First-principles data

4H-SiC (space group P63mc), interstitial O, 4H polytype, charge +1, spin 1/2, about Cs symmetry, nucleus: C with 1 O at 1.39 Å and 2 Si at 1.81 Å, with the most spin by HSE06 -> isotropic ¹³C hyperfine coupling a 74.5 MHz, axial ¹³C hyperfine coupling b (A∥ = a + 2b) 70.0 MHz, net spin on the atom (in its Voronoi cell) 0.702 electrons, net s spin on the atom (in its PAW sphere) 0.023 electrons, net p spin on the atom (in its PAW sphere) 0.374 electrons